Computed values

Calculations on an indium monovacancy in bixbyite In₂O₃ in Ia-3 (charge 0, spin 1/2, on the In site with 6 O at a mean 2.19 Å, about C2 symmetry, nucleus: In with 6 O at 2.10 to 2.31 Å, 4.47 Å from the atom with the most spin, mean of 2 alike) with PBEsol on HSE06 geometries (remark: the isotropic part lacks core polarization) yield an isotropic part of the ¹¹⁵In hyperfine interaction of -5.12 MHz and a ¹¹⁵In anisotropic HF coupling A_aniso (A∥ = A_iso + 2A_aniso) of 0.13 MHz.
Calculations on a complex of an indium monovacancy and a substitutional nitrogen impurity at the oxygen site in InGaZnO₄ in P2/m (Ga and Zn ordered in rows, charge 0, spin 1, on the In site with 6 O at a mean 2.19 Å and the O site with 1 Ga and 3 In at a mean 2.15 Å, about C1 symmetry, nucleus: In with 5 O at 2.09 to 2.26 Å and 1 N at 2.45 Å, 2.45 Å from the atom with the most spin) with hybrid DFT (HSE06) (remark: the isotropic part lacks core polarization) yield an isotropic part of the ¹¹⁵In hyperfine interaction of 98.9 MHz and a ¹¹⁵In anisotropic HF coupling A_aniso (A∥ = A_iso + 2A_aniso) of 10.6 MHz.